Calculated properties

tetragonal RbNa2TeH (space group P4/mmm, tetragonal); r²SCAN; reciprocal of the direction-averaged inverse hole effective mass: 0.709 m0
orthorhombic Sr2Bi2O7 (space group Imma, orthorhombic); GGA-PBEsol (remark: doubtful); reciprocal of the direction-averaged inverse hole effective mass: 1.918 m0
tetragonal Rb2SF4Br2 (space group I4/mmm, tetragonal); MS2 (remark: doubtful); reciprocal of the direction-averaged inverse hole effective mass: 0.580 m0
cubic BaSrAlNbO6 (space group F-43m, cubic); LDA (remark: doubtful); reciprocal of the direction-averaged inverse hole effective mass: 1.133 m0